Computed values

With HSE06 on r2SCAN geometries, we obtain for an O atom (neighbours Ga at 1.94 Å (which has 4 O), In at 2.25 Å (4 O), In at 2.27 Å (4 O), In at 2.27 Å (6 O); 2.82 Å from the defect) at an O vacancy (charge +1; the missing O was bonded to 2 In and 1 Zn; nearest metals In at 1.9 Å, In at 2.2 Å, Zn at 2.5 Å, Ga at 3.4 Å and Ga at 3.6 Å) in InGaZnO4 in the amorphous phase (remark: a learned potential made the glass; this form is never the stable one in HSE06) a spin-up minus spin-down s-electron count in the atomic PAW sphere of 0.016 electrons and a spin-up minus spin-down p occupancy of the atom's PAW sphere of 0.123 electrons.